DFT results

La(CN2)F [Cmcm, no. 63] by r²SCAN+rVV10 -> largest acousto-optic figure of merit for longitudinal sound 3.38 10⁻¹⁵ s³/kg, largest Brillouin figure n⁷p²/ρv 222.9 10⁻⁹ m² s/kg, change of the mean refractive index with pressure 3.52 10⁻³ per GPa, largest stress-optic coefficient 10.4 per TPa
chalcopyrite MgSiAs2 [I-42d] by r²SCAN+rVV10 -> largest acousto-optic figure of merit for longitudinal sound 17.31 10⁻¹⁵ s³/kg, largest Brillouin figure n⁷p²/ρv 95.3 10⁻⁹ m² s/kg, change of the mean refractive index with pressure -8.10 10⁻³ per GPa, largest stress-optic coefficient 40.5 per TPa
Ag4(SO4)Te [P213, no. 198] by r²SCAN+rVV10 -> largest acousto-optic figure of merit for longitudinal sound 17.42 10⁻¹⁵ s³/kg, largest Brillouin figure n⁷p²/ρv 513.7 10⁻⁹ m² s/kg, change of the mean refractive index with pressure 12.06 10⁻³ per GPa, largest stress-optic coefficient 26.1 per TPa
Zn2BeO3 [Imm2, no. 44] by r²SCAN+rVV10 -> largest acousto-optic figure of merit for longitudinal sound 0.69 10⁻¹⁵ s³/kg, largest Brillouin figure n⁷p²/ρv 11.4 10⁻⁹ m² s/kg, change of the mean refractive index with pressure -1.05 10⁻³ per GPa, largest stress-optic coefficient 3.40 per TPa
MgZnS2 [P-4m2, no. 115] by r²SCAN+rVV10 -> largest acousto-optic figure of merit for longitudinal sound 0.65 10⁻¹⁵ s³/kg, largest Brillouin figure n⁷p²/ρv 52.0 10⁻⁹ m² s/kg, change of the mean refractive index with pressure 1.17 10⁻³ per GPa, largest stress-optic coefficient 14.21 per TPa
Bi2(SeO3)3 [P21/c] by r²SCAN+rVV10 -> largest acousto-optic figure of merit for longitudinal sound 32.73 10⁻¹⁵ s³/kg, largest Brillouin figure n⁷p²/ρv 536.5 10⁻⁹ m² s/kg, change of the mean refractive index with pressure 24.31 10⁻³ per GPa, largest stress-optic coefficient 13.5 per TPa
Nd2(CN2)3 [C2/m, no. 12] by r²SCAN+rVV10 -> largest acousto-optic figure of merit for longitudinal sound 7.36 10⁻¹⁵ s³/kg, largest Brillouin figure n⁷p²/ρv 518.6 10⁻⁹ m² s/kg, change of the mean refractive index with pressure 5.97 10⁻³ per GPa, largest stress-optic coefficient 16.7 per TPa
gamma-CuI [F-43m, no. 216] by r²SCAN+rVV10 -> largest acousto-optic figure of merit for longitudinal sound 17.74 10⁻¹⁵ s³/kg, largest Brillouin figure n⁷p²/ρv 502.8 10⁻⁹ m² s/kg, change of the mean refractive index with pressure 12.27 10⁻³ per GPa, largest stress-optic coefficient 55.7 per TPa
CsZnScS3 [Cmcm, no. 63] by r²SCAN+rVV10 -> largest acousto-optic figure of merit for longitudinal sound 18.76 10⁻¹⁵ s³/kg, largest Brillouin figure n⁷p²/ρv 534.8 10⁻⁹ m² s/kg, change of the mean refractive index with pressure 21.82 10⁻³ per GPa, largest stress-optic coefficient 11.23 per TPa
Nd2O2(CO3) [Cmcm, no. 63] by r²SCAN+rVV10 -> largest acousto-optic figure of merit for longitudinal sound 0.83 10⁻¹⁵ s³/kg, largest Brillouin figure n⁷p²/ρv 49.6 10⁻⁹ m² s/kg, change of the mean refractive index with pressure 2.04 10⁻³ per GPa, largest stress-optic coefficient 2.80 per TPa
Cu2SiSe3 [Cc] by r²SCAN+rVV10 -> largest acousto-optic figure of merit for longitudinal sound 295.92 10⁻¹⁵ s³/kg, largest Brillouin figure n⁷p²/ρv 1488 10⁻⁹ m² s/kg, change of the mean refractive index with pressure -16.31 10⁻³ per GPa, largest stress-optic coefficient 68.8 per TPa
CuMg2InS4 [I-42m] by r²SCAN+rVV10 -> largest acousto-optic figure of merit for longitudinal sound 9.80 10⁻¹⁵ s³/kg, largest Brillouin figure n⁷p²/ρv 245.1 10⁻⁹ m² s/kg, change of the mean refractive index with pressure -0.92 10⁻³ per GPa, largest stress-optic coefficient 27.8 per TPa
wurtzite-stannite Cu2HgSiS4 by r²SCAN+rVV10 -> largest acousto-optic figure of merit for longitudinal sound 38.67 10⁻¹⁵ s³/kg, largest Brillouin figure n⁷p²/ρv 348 10⁻⁹ m² s/kg, change of the mean refractive index with pressure -5.61 10⁻³ per GPa, largest stress-optic coefficient 44.44 per TPa
BiCu3S3 [P212121, no. 19] by r²SCAN+rVV10 -> largest acousto-optic figure of merit for longitudinal sound 1417.44 10⁻¹⁵ s³/kg, largest Brillouin figure n⁷p²/ρv 15276.4 10⁻⁹ m² s/kg, change of the mean refractive index with pressure 84.76 10⁻³ per GPa, largest stress-optic coefficient 142.3 per TPa
LiTlS [P4/nmm, no. 129] by r²SCAN+rVV10 -> largest acousto-optic figure of merit for longitudinal sound 149.24 10⁻¹⁵ s³/kg, largest Brillouin figure n⁷p²/ρv 1781 10⁻⁹ m² s/kg, change of the mean refractive index with pressure 46.26 10⁻³ per GPa, largest stress-optic coefficient 109.18 per TPa
Cd3In2S6 [R3, no. 146] by r²SCAN+rVV10 -> largest acousto-optic figure of merit for longitudinal sound 20.22 10⁻¹⁵ s³/kg, largest Brillouin figure n⁷p²/ρv 559 10⁻⁹ m² s/kg, change of the mean refractive index with pressure 15.79 10⁻³ per GPa, largest stress-optic coefficient 31.22 per TPa